First-principles data

At the r2SCAN+rVV10 level, trigonal Rb<sub>2</sub>NaRhCl<sub>6</sub> [P-3m1, no. 164] shows an isochoric specific heat at 298 K of 0.460 J/(g K). According to r2SCAN + SOC, electrons in Ba3GeO4 [Pmn21] has a Seebeck coefficient at 300 K (doping 1e+18 per cm³) of -586 μV/K, a Seebeck coefficient at 300 K (doping 1e+19 per cm³) of -390 μV/K, a Seebeck coefficient at 300 K (doping 1e+20 per cm³) of -204 μV/K and a Seebeck coefficient at 300 K (doping 1e+21 per cm³) of -79 μV/K. According to r²SCAN, tetragonal Pb<sub>2</sub>OF<sub>2</sub> [P4<sub>2</sub>/nmc, no. 137] has a formation energy of -2.05 eV per atom. At the r²SCAN level, cubic Ba<sub>4</sub>Ga<sub>6</sub>O<sub>12</sub>S [I-43m, no. 217] shows a highest phonon frequency of 832 cm-1, a mean phonon frequency of 314 cm-1, a Debye temperature of the mean phonon frequency of 602 K, a widest phonon gap of 161 cm-1, a zero point energy of 58.3 meV/atom and an isochoric specific heat at 298 K of 0.384 J/(g K). At the HSE level, the Sr 3d5/2 core level of rhombohedral Sr<sub>6</sub>Rh<sub>5</sub>O<sub>15</sub> [R32, no. 155] shows a binding energy from the valence band top of 130.47 eV. At the r2SCAN + SOC level, hole transport in triclinic BiAs<sub>2</sub>S<sub>4</sub> [P1, no. 1] (remark: The undoped crystal's own electrons and holes change the coefficient by 10 μV/K or more up to 10¹⁸ per cm³ at 900 K, and the second set's often at heavier doping and lower temperature too. Those values hang on the gap, and on giving electrons and holes the same relaxation time. r2SCAN usually makes a gap too narrow. HSE06 gives these bands a gap of 1.36 eV) shows a Seebeck coefficient at 300 K (doping 1e+18 per cm³) of 568 μV/K, a Seebeck coefficient at 300 K (doping 1e+19 per cm³) of 373 μV/K, a Seebeck coefficient at 300 K (doping 1e+20 per cm³) of 196 μV/K and a Seebeck coefficient at 300 K (doping 1e+21 per cm³) of 67 μV/K. According to r2SCAN+rVV10, trigonal W<sub>3</sub>MoSe<sub>2</sub>S<sub>6</sub> [P3m1, no. 156] (for T = 600 K) has a frequency below which heat is carried in 100 nm grains (50%) of 108 cm-1 and a frequency below which heat is carried in 100 nm grains (90%) of 159 cm-1. At the r2SCAN + SOC level, hole transport in FeSi-type PtGa (remark: The undoped crystal's own electrons and holes change the coefficient by 10 μV/K or more up to 10²¹ per cm³ at 300 K, up to 10²¹ at 600 K and up to 10²¹ at 900 K, and the second set's often at heavier doping and lower temperature too. Those values hang on the overlap, and on giving electrons and holes the same relaxation time. HSE06 gives these bands no gap) shows a Seebeck coefficient at 900 K (doping 1e+18 per cm³) of 36 μV/K, a Seebeck coefficient at 900 K (doping 1e+19 per cm³) of 36 μV/K, a Seebeck coefficient at 900 K (doping 1e+20 per cm³) of 36 μV/K and a Seebeck coefficient at 900 K (doping 1e+21 per cm³) of 40 μV/K. According to r2SCAN + SOC, conduction-band electrons in monoclinic barium peroxide (BaO<sub>2</sub>) [C2/c, no. 15] has a highest power factor over relaxation time (with a coefficient of at least 100 microvolt per K, 600 K) of 31 ×10¹⁰ W/(m K² s). According to r2SCAN+U, Mg2Co3O8 [P-1] (at 300 K) has a lattice thermal conductivity (a) of 22 W/(m K), a lattice thermal conductivity (b) of 22 W/(m K) and a lattice thermal conductivity (c) of 16 W/(m K). According to r²SCAN, triclinic Mg<sub>4</sub>TiN<sub>4</sub> [P-1, no. 2] has a volume of 11.9 Å³ per atom. According to HSE06 + SOC, hole transport in orthorhombic potassium cuprate(III) (KCuO<sub>2</sub>) [Cmcm, no. 63] has a Seebeck coefficient at 300 K (doping 1e+18 per cm³) of 728 μV/K, a Seebeck coefficient at 300 K (doping 1e+19 per cm³) of 530 μV/K, a Seebeck coefficient at 300 K (doping 1e+20 per cm³) of 334 μV/K and a Seebeck coefficient at 300 K (doping 1e+21 per cm³) of 151 μV/K. At the HSE06 + SOC level, conduction-band electrons in monoclinic Bi<sub>2</sub>AsS<sub>2</sub> [C2/m, no. 12] shows a highest power factor over relaxation time (300 K) of 5.8 ×10¹⁰ W/(m K² s), a highest power factor over relaxation time (600 K) of 15 ×10¹⁰ W/(m K² s) and a highest power factor over relaxation time (900 K) of 29 ×10¹⁰ W/(m K² s). According to r2SCAN+U, rhombohedral TiTa<sub>3</sub>O<sub>6</sub> [R-3, no. 148] has a rms displacement along one axis at 0 K (Ti) of 0.038 Å, a rms displacement along one axis at 0 K (Ta) of 0.025 Å and a rms displacement along one axis at 0 K (O) of 0.053 Å. According to r²SCAN, cubic MgCr<sub>5</sub>Se<sub>8</sub> [F-43m, no. 216] (for T = 600 K) (remark: metallic, and in good metals electrons carry most of the heat; the lattice part leaves out scattering by electrons, so may be too high) has a lattice thermal conductivity of 2.1 W/(m K), an isotopically pure lattice thermal conductivity of 2.1 W/(m K), a lattice thermal conductivity in 100 nm grains of 1.6 W/(m K), a lattice thermal diffusivity of 1.1 mm²/s, an isochoric heat capacity of 1.88 MJ/(m³ K) and a heat capacity weighted anharmonic linewidth percent of frequency of 2.6. According to r²SCAN, LiNbO3-type lithium tantalate has a largest shear thickness coupling k2 of 26.7 %, a largest clamped film e31f of 2.83 C/m² and a largest harvesting figure of 22.7 GPa.